Simulation summary

formula & case & theory & remark & isotropic ²⁹Si hyperfine coupling a [MHz] & axial ²⁹Si hyperfine coupling b (A∥ = a + 2b) [MHz] \\
\hline
Si & F_i–O_i, charge 0, spin 1/2, about Cs symmetry, nucleus: Si with 4 Si at 2.35 to 2.37 Å, 3.16 Å from the atom with the most spin, mean of 2 alike & r2SCAN on HSE06 geometries & this charge is never the stable one; the isotropic part lacks core polarization & -38.3 & 1.85 \\